First-principles data

AlN (aluminium nitride), C–Mg complex (C_N–Mg_Al), charge -1, spin 1/2, about C3v symmetry, nucleus: Al with 4 N at 1.86 to 1.91 Å, 4.92 Å from the atom with the most spin, mean of 3 alike | HSE06 (remark: the isotropic part lacks core polarization) | smallest-magnitude principal value of the ²⁷Al hyperfine tensor: 1.19 MHz | principal ²⁷Al hyperfine coupling of second-largest magnitude: 1.40 MHz | largest-magnitude principal value of the ²⁷Al hyperfine tensor: 2.67 MHz